Substitutional titanium on the zirconium site complexed with substitutional fluorine on the oxygen site in baddeleyite (ZrO<sub>2</sub>) (charge 0, spin 1/2, on the O site with 3 Zr at a mean 2.09 Å, about C1 symmetry, nucleus: Zr with 7 O at 2.07 to 2.26 Å, 3.41 Å from the atom with the most spin) was studied in HSE06 (remark: not checked against measurements), where its quadrupole coupling eQVzz/h of ⁹¹Zr equals -20.2 MHz and its field-gradient asymmetry η equals 0.09.